wurtzite BeO [P63mc], Ru migration by the interstitial mechanism, path: the lowest for long-range travel within one plane, charge +1
functional: DFT-HSE06
remark: a rival form or path lies close; the supercell may bias an open shell's anisotropy; not checked against measurements
minimum eigenvalue of ΔPij = Pij(saddle) − ⟨Pij(ground state)⟩, averaged over orientations, P being the elastic dipole tensor (positive for expansion): -12.5 eV
middle principal value of the elastic dipole difference between the transition state and the orientational average of the ground state, positive for expansion: 0.2 eV
largest eigenvalue of ΔPij = Pij(saddle) − ⟨Pij(ground state)⟩ averaged over orientations (positive for lattice expansion): 8.9 eV

zinc-blende BN, silver interstitial migration, path: the lowest for long-range travel, charge 0
functional: DFT-HSE06
remark: not checked against measurements
minimum eigenvalue of ΔPij = Pij(saddle) − ⟨Pij(ground state)⟩, averaged over orientations, P being the elastic dipole tensor (positive for expansion): -29.2 eV
middle principal value of the elastic dipole difference between the transition state and the orientational average of the ground state, positive for expansion: -2.1 eV
largest eigenvalue of ΔPij = Pij(saddle) − ⟨Pij(ground state)⟩ averaged over orientations (positive for lattice expansion): 31.2 eV

zinc-blende GaAs [F-43m], Ar migration by the interstitial mechanism, path: the lowest for long-range travel, charge 0
functional: DFT-PBEsol
remark: the same calculation in r2SCAN missed its lab check
minimum eigenvalue of ΔPij = Pij(saddle) − ⟨Pij(ground state)⟩, averaged over orientations, P being the elastic dipole tensor (positive for expansion): -2.0 eV
middle principal value of the elastic dipole difference between the transition state and the orientational average of the ground state, positive for expansion: -0.7 eV
largest eigenvalue of ΔPij = Pij(saddle) − ⟨Pij(ground state)⟩ averaged over orientations (positive for lattice expansion): 9.0 eV

α-quartz GeO2, titanium interstitial migration, path: the lowest for long-range travel, charge +2
functional: DFT-r2SCAN
remark: not checked against measurements
minimum eigenvalue of ΔPij = Pij(saddle) − ⟨Pij(ground state)⟩, averaged over orientations, P being the elastic dipole tensor (positive for expansion): -7.7 eV
middle principal value of the elastic dipole difference between the transition state and the orientational average of the ground state, positive for expansion: -4.5 eV
largest eigenvalue of ΔPij = Pij(saddle) − ⟨Pij(ground state)⟩ averaged over orientations (positive for lattice expansion): 3.6 eV

monoclinic ZrO2 [#14], sulfur interstitial migration, path: the lowest for long-range travel within one plane, charge +2
functional: DFT-HSE06
remark: a rival form or path lies close; not checked against measurements
minimum eigenvalue of ΔPij = Pij(saddle) − ⟨Pij(ground state)⟩, averaged over orientations, P being the elastic dipole tensor (positive for expansion): 4.4 eV
middle principal value of the elastic dipole difference between the transition state and the orientational average of the ground state, positive for expansion: 15.4 eV
largest eigenvalue of ΔPij = Pij(saddle) − ⟨Pij(ground state)⟩ averaged over orientations (positive for lattice expansion): 23.7 eV

zinc-blende GaP, diffusion of the Se_P-V_P complex, path: the lowest for long-range travel, charge -2
functional: DFT-HSE06
remark: a rival form or path lies close; not checked against measurements
minimum eigenvalue of ΔPij = Pij(saddle) − ⟨Pij(ground state)⟩, averaged over orientations, P being the elastic dipole tensor (positive for expansion): -21.5 eV
middle principal value of the elastic dipole difference between the transition state and the orientational average of the ground state, positive for expansion: 7.8 eV
largest eigenvalue of ΔPij = Pij(saddle) − ⟨Pij(ground state)⟩ averaged over orientations (positive for lattice expansion): 8.9 eV

tetragonal rutile SnO2, hafnium interstitial migration, path: the lowest for long-range travel along one line, charge +4
functional: DFT-PBEsol
remark: not checked against measurements
minimum eigenvalue of ΔPij = Pij(saddle) − ⟨Pij(ground state)⟩, averaged over orientations, P being the elastic dipole tensor (positive for expansion): -7.4 eV
middle principal value of the elastic dipole difference between the transition state and the orientational average of the ground state, positive for expansion: 4.4 eV
largest eigenvalue of ΔPij = Pij(saddle) − ⟨Pij(ground state)⟩ averaged over orientations (positive for lattice expansion): 4.4 eV

bixbyite Sc2O3, potassium interstitial migration, path: the lowest for long-range travel, charge +1
functional: DFT-HSE06
remark: a rival form or path lies close; not checked against measurements
minimum eigenvalue of ΔPij = Pij(saddle) − ⟨Pij(ground state)⟩, averaged over orientations, P being the elastic dipole tensor (positive for expansion): -0.7 eV
middle principal value of the elastic dipole difference between the transition state and the orientational average of the ground state, positive for expansion: 6.8 eV
largest eigenvalue of ΔPij = Pij(saddle) − ⟨Pij(ground state)⟩ averaged over orientations (positive for lattice expansion): 13.2 eV